Compound & System & Method & Remark & Result \\
\hline
arsenic-doped diamond (Fd-3m, 1.56% of C sites substituted, 2.8×10²¹ cm⁻³) & periodic array of neutral dopants, at the undoped r2SCAN lattice, no spin-orbit coupling & r2SCAN & not checked against measurements & shift with doping of the lowest-lying state of the split conduction band minimum (CBM) -0.323 eV; fraction of conduction-band-edge spectral weight in the lowest of the split levels 49 %; energy shift on doping of the second-lowest component of the split conduction band minimum -0.105 eV; Bloch spectral weight of the next-to-lowest level of the split CB edge 48 % \\
F-43m SiGe host with manganese incorporated at 3.12% of the germanium lattice positions (7.3×10²⁰ cm⁻³) & ordered alloy, periodic array of neutral dopants, at the undoped r2SCAN lattice, no spin-orbit coupling & TASK on r2SCAN geometries & not checked against measurements; its carriers are neither clearly free nor bound & spin-down (minority) shift on doping of the lowest branch of the split conduction band edge -0.050 eV; share of the minority-spin CBM spectral weight carried by the lowest split level 80 %; doping-induced energy shift of the second-lowest CBM sublevel, minority spin 0.589 eV; spectral weight of the 2nd-lowest sublevel of the split CB edge for minority spin 8 % \\
P-4m2 Si3Ge with 3.8×10²⁰ Te atoms/cm³ occupying 3.12% of the Ge positions & ordered alloy, periodic array of neutral dopants, at the undoped r2SCAN lattice, no spin-orbit coupling & TASK on r2SCAN geometries & not checked against measurements & shift with doping of the lowest-lying state of the split conduction band minimum (CBM) -0.296 eV; fraction of conduction-band-edge spectral weight in the lowest of the split levels 72 %; energy shift on doping of the second-lowest component of the split conduction band minimum 0.252 eV; Bloch spectral weight of the next-to-lowest level of the split CB edge 22 % \\
cubic SrTiO3 (Pm-3m) with Ge on 6.25% of the Ti sites (1.0×10²¹ cm⁻³) & periodic array of neutral dopants, at the undoped r2SCAN lattice, no spin-orbit coupling & HSE06 on r2SCAN geometries & not checked against measurements & shift with doping of the lowest-lying state of the split conduction band minimum (CBM) 0.049 eV; fraction of conduction-band-edge spectral weight in the lowest of the split levels 83 %; energy shift on doping of the second-lowest component of the split conduction band minimum 0.303 eV; Bloch spectral weight of the next-to-lowest level of the split CB edge 12 % \\
silicon-doped diamond (Fd-3m, 1.56% of C sites substituted, 2.8×10²¹ cm⁻³) & periodic array of neutral dopants, at the undoped r2SCAN lattice, no spin-orbit coupling & TASK on r2SCAN geometries & not checked against measurements & shift with doping of the lowest-lying state of the split conduction band minimum (CBM) -0.093 eV; fraction of conduction-band-edge spectral weight in the lowest of the split levels 51 %; energy shift on doping of the second-lowest component of the split conduction band minimum 0.041 eV; Bloch spectral weight of the next-to-lowest level of the split CB edge 46 % \\
cubic ZnS (F-43m) with In on 6.25% of the Zn sites (1.6×10²¹ cm⁻³) & periodic array of neutral dopants, at the undoped r2SCAN lattice, no spin-orbit coupling & LAK on r2SCAN geometries & not checked against measurements; the conduction band edge is ill-defined & doping-induced shift of the lowest sublevel of the split conduction band edge (majority spin) -0.794 eV; spectral weight of the lowest-energy component of the split conduction band edge Ec for majority-spin electrons 54 %; doping-induced shift of the second-lowest sublevel of the split conduction band edge (majority spin) 0.483 eV; majority-spin weight of the second-lowest level split from the CBM 44 % \\
GaAlAs2:C (P-4m2, 12.5% of Al sites, [C] = 1.4×10²¹ cm⁻³) & ordered alloy, periodic array of neutral dopants, at the undoped r2SCAN lattice, no spin-orbit coupling & TASK on r2SCAN geometries & not checked against measurements & doping-induced shift of the lowest sublevel of the split conduction band edge (majority spin) -0.138 eV; spectral weight of the lowest-energy component of the split conduction band edge Ec for majority-spin electrons 88 %; doping-induced shift of the second-lowest sublevel of the split conduction band edge (majority spin) 1.031 eV; majority-spin weight of the second-lowest level split from the CBM 9 % \\
cubic SrTiO3 (Pm-3m) with W on 6.25% of the Ti sites (1.0×10²¹ cm⁻³) & periodic array of neutral dopants, at the undoped r2SCAN lattice, no spin-orbit coupling & LAK on r2SCAN geometries & not checked against measurements & shift with doping of the lowest-lying state of the split conduction band minimum (CBM) -0.044 eV; fraction of conduction-band-edge spectral weight in the lowest of the split levels 82 %; energy shift on doping of the second-lowest component of the split conduction band minimum 0.202 eV; Bloch spectral weight of the next-to-lowest level of the split CB edge 16 % \\
F-43m SiGe host with oxygen incorporated at 1.56% of the germanium lattice positions (3.7×10²⁰ cm⁻³) & ordered alloy, periodic array of neutral dopants, at the undoped r2SCAN lattice, site symmetry mm2, no spin-orbit coupling & LAK on r2SCAN geometries & not checked against measurements & shift with doping of the lowest-lying state of the split conduction band minimum (CBM) -0.045 eV; fraction of conduction-band-edge spectral weight in the lowest of the split levels 78 %; energy shift on doping of the second-lowest component of the split conduction band minimum 0.079 eV; Bloch spectral weight of the next-to-lowest level of the split CB edge 13 %; energy shift due to doping of the third-lowest-lying level of the split conduction band bottom 0.371 eV; weight of the third-lowest level split from the CBM 7 % \\
crystalline InGaZnO4 (R3m) containing 7.7×10²⁰ cm⁻³ of substitutional Ce on 6.25% of the Ga positions & crystal with Ga and Zn in separate layers, periodic array of neutral dopants, at the undoped r2SCAN lattice, no spin-orbit coupling & r2SCAN & not checked against measurements; its carriers are neither clearly free nor bound & doping-induced shift of the lowest sublevel of the split conduction band edge (majority spin) 0.050 eV; spectral weight of the lowest-energy component of the split conduction band edge Ec for majority-spin electrons 86 %; doping-induced shift of the second-lowest sublevel of the split conduction band edge (majority spin) 0.670 eV; majority-spin weight of the second-lowest level split from the CBM 8 % \\
P-3m1 HfS2 doped with 6.2×10^20 cm^-3 Br on S sites (2.08% substitution) & bulk layered crystal, periodic array of neutral dopants, at the undoped r2SCAN+rVV10 lattice, no spin-orbit coupling & HSE06 on r2SCAN+rVV10 geometries & not checked against measurements & shift with doping of the lowest-lying state of the split conduction band minimum (CBM) -0.111 eV; fraction of conduction-band-edge spectral weight in the lowest of the split levels 26 %; energy shift on doping of the second-lowest component of the split conduction band minimum -0.024 eV; Bloch spectral weight of the next-to-lowest level of the split CB edge 63 %; energy shift due to doping of the third-lowest-lying level of the split conduction band bottom 0.115 eV; weight of the third-lowest level split from the CBM 10 % \\
InAs (F-43m) with Cl on 3.12% of the As sites (5.6×10²⁰ cm⁻³) & periodic array of neutral dopants, at the undoped r2SCAN+rVV10 lattice, site symmetry mm2, no spin-orbit coupling & r2SCAN & not checked against measurements; the host is distorted throughout the cell; the conduction band edge is ill-defined & shift with doping of the lowest-lying state of the split conduction band minimum (CBM) -0.719 eV; fraction of conduction-band-edge spectral weight in the lowest of the split levels 23 %; energy shift on doping of the second-lowest component of the split conduction band minimum -0.129 eV; Bloch spectral weight of the next-to-lowest level of the split CB edge 10 %; energy shift due to doping of the third-lowest-lying level of the split conduction band bottom 0.311 eV; weight of the third-lowest level split from the CBM 57 % \\
P-4m2 GaAlAs2 with 3.4×10²⁰ Si atoms/cm³ occupying 3.12% of the Ga positions & ordered alloy, periodic array of neutral dopants, at the undoped r2SCAN lattice, no spin-orbit coupling & r2SCAN & not checked against measurements & shift with doping of the lowest-lying state of the split conduction band minimum (CBM) -0.148 eV; fraction of conduction-band-edge spectral weight in the lowest of the split levels 35 %; energy shift on doping of the second-lowest component of the split conduction band minimum -0.039 eV; Bloch spectral weight of the next-to-lowest level of the split CB edge 48 %; energy shift due to doping of the third-lowest-lying level of the split conduction band bottom 0.041 eV; weight of the third-lowest level split from the CBM 11 % \\
F-43m ZnSe host with indium incorporated at 3.12% of the zinc lattice positions (6.9×10²⁰ cm⁻³) & periodic array of neutral dopants, at the undoped r2SCAN lattice, no spin-orbit coupling & r2SCAN & not checked against measurements; its carriers are neither clearly free nor bound; the conduction band edge is ill-defined & doping-induced shift of the lowest sublevel of the split conduction band edge (majority spin) -0.187 eV; spectral weight of the lowest-energy component of the split conduction band edge Ec for majority-spin electrons 85 %; doping-induced shift of the second-lowest sublevel of the split conduction band edge (majority spin) 0.523 eV; majority-spin weight of the second-lowest level split from the CBM 14 % \\
cubic SrTiO3 (Pm-3m) with Ce on 3.7% of the Ti sites (6.2×10²⁰ cm⁻³) & periodic array of neutral dopants, at the undoped r2SCAN lattice, no spin-orbit coupling & LAK on r2SCAN geometries & not checked against measurements; forms that distort the whole host were lower & shift with doping of the lowest-lying state of the split conduction band minimum (CBM) 0.027 eV; fraction of conduction-band-edge spectral weight in the lowest of the split levels 82 %; energy shift on doping of the second-lowest component of the split conduction band minimum 0.340 eV; Bloch spectral weight of the next-to-lowest level of the split CB edge 15 % \\
2H-MoS2 (P63/mmc) with Tc on 4.17% of the Mo sites (7.7×10²⁰ cm⁻³) & bulk layered crystal, periodic array of neutral dopants, at the undoped r2SCAN+rVV10 lattice, site symmetry mm2, no spin-orbit coupling & LAK on r2SCAN+rVV10 geometries & not checked against measurements; another form is close in energy, and other methods may prefer it; the conduction band edge is ill-defined & spin-down (minority) shift on doping of the lowest branch of the split conduction band edge -0.131 eV; share of the minority-spin CBM spectral weight carried by the lowest split level 20 %; doping-induced energy shift of the second-lowest CBM sublevel, minority spin -0.054 eV; spectral weight of the 2nd-lowest sublevel of the split CB edge for minority spin 24 %; doping-induced energy shift of the 3rd-lowest sublevel of the split conduction band edge, minority spin 0.036 eV; w3 of the split conduction band minimum (minority spin) 44 % \\
Se-doped Ge (Fd-3m, 3.12 at.% substitutional Se, 1.4×10²¹ cm⁻³) & periodic array of neutral dopants, at the undoped r2SCAN lattice, no spin-orbit coupling, conduction band edge taken at L & r2SCAN & not checked against measurements; its carriers are neither clearly free nor bound; the conduction band edge is ill-defined & shift with doping of the lowest-lying state of the split conduction band minimum (CBM) -0.750 eV; fraction of conduction-band-edge spectral weight in the lowest of the split levels 21 %; energy shift on doping of the second-lowest component of the split conduction band minimum -0.054 eV; Bloch spectral weight of the next-to-lowest level of the split CB edge 74 % \\
3C-SiC (F-43m) with Ti on 6.25% of the C sites (3.0×10²¹ cm⁻³) & periodic array of neutral dopants, at the undoped r2SCAN lattice, site symmetry 3m, no spin-orbit coupling & TASK on r2SCAN geometries & not checked against measurements; the conduction band edge is ill-defined & shift with doping of the lowest-lying state of the split conduction band minimum (CBM) -0.822 eV; fraction of conduction-band-edge spectral weight in the lowest of the split levels 33 %; energy shift on doping of the second-lowest component of the split conduction band minimum 0.434 eV; Bloch spectral weight of the next-to-lowest level of the split CB edge 45 % \\
In2O3 (Ia-3) with Te on 3.12% of the In sites (9.5×10²⁰ cm⁻³) & periodic array of neutral dopants, site beside 6 O, at the undoped r2SCAN lattice, site symmetry 3, no spin-orbit coupling & TASK on r2SCAN geometries & not checked against measurements; another form is close in energy, and other methods may prefer it & shift with doping of the lowest-lying state of the split conduction band minimum (CBM) -1.732 eV; fraction of conduction-band-edge spectral weight in the lowest of the split levels 19 %; energy shift on doping of the second-lowest component of the split conduction band minimum 0.225 eV; Bloch spectral weight of the next-to-lowest level of the split CB edge 78 % \\
F-43m GaAs host with lead incorporated at 3.12% of the gallium lattice positions (6.9×10²⁰ cm⁻³) & periodic array of neutral dopants, at the undoped r2SCAN lattice, no spin-orbit coupling & LAK on r2SCAN geometries & not checked against measurements; its carriers are neither clearly free nor bound; the conduction band edge is ill-defined & spin-down (minority) shift on doping of the lowest branch of the split conduction band edge -0.229 eV; share of the minority-spin CBM spectral weight carried by the lowest split level 31 %; doping-induced energy shift of the second-lowest CBM sublevel, minority spin 0.024 eV; spectral weight of the 2nd-lowest sublevel of the split CB edge for minority spin 67 % \\
Mn-doped 3C-SiC (F-43m) with 3.12% of the C sites substituted (1.5×10²¹ cm⁻³) & periodic array of neutral dopants, at the undoped r2SCAN lattice, site symmetry m, no spin-orbit coupling & LAK on r2SCAN geometries & not checked against measurements; another form is close in energy, and other methods may prefer it & spin-down (minority) shift on doping of the lowest branch of the split conduction band edge -0.972 eV; share of the minority-spin CBM spectral weight carried by the lowest split level 9 %; doping-induced energy shift of the second-lowest CBM sublevel, minority spin -0.595 eV; spectral weight of the 2nd-lowest sublevel of the split CB edge for minority spin 11 %; doping-induced energy shift of the 3rd-lowest sublevel of the split conduction band edge, minority spin -0.026 eV; w3 of the split conduction band minimum (minority spin) 30 % \\
Ge (Fd-3m) with Mg on 3.12% of the Ge sites (1.4×10²¹ cm⁻³) & periodic array of neutral dopants, at the undoped r2SCAN lattice, no spin-orbit coupling, conduction band edge taken at L & LAK on r2SCAN geometries & not checked against measurements & shift with doping of the lowest-lying state of the split conduction band minimum (CBM) 0.075 eV; fraction of conduction-band-edge spectral weight in the lowest of the split levels 70 %; energy shift on doping of the second-lowest component of the split conduction band minimum 0.503 eV; Bloch spectral weight of the next-to-lowest level of the split CB edge 12 % \\
thallium-doped 4H-SiC (P6_3mc) containing 1.3×10²¹ cm⁻³ of substitutional Tl_C (2.78% of that sublattice) & periodic array of neutral dopants, site beside 4 Si (hexagonal), at the undoped r2SCAN lattice, site symmetry 3m, no spin-orbit coupling & TASK on r2SCAN geometries & not checked against measurements; another form is close in energy, and other methods may prefer it & spin-down (minority) shift on doping of the lowest branch of the split conduction band edge -0.030 eV; share of the minority-spin CBM spectral weight carried by the lowest split level 72 %; doping-induced energy shift of the second-lowest CBM sublevel, minority spin 0.205 eV; spectral weight of the 2nd-lowest sublevel of the split CB edge for minority spin 13 % \\
GaAlAs2 (P-4m2) with O on 1.56% of the As sites (3.4×10²⁰ cm⁻³) & ordered alloy, periodic array of neutral dopants, at the undoped r2SCAN lattice, site symmetry mm2, no spin-orbit coupling & LAK on r2SCAN geometries & not checked against measurements; another form is close in energy, and other methods may prefer it & doping-induced shift of the lowest sublevel of the split conduction band edge (majority spin) -0.284 eV; spectral weight of the lowest-energy component of the split conduction band edge Ec for majority-spin electrons 9 %; doping-induced shift of the second-lowest sublevel of the split conduction band edge (majority spin) 0.070 eV; majority-spin weight of the second-lowest level split from the CBM 76 % \\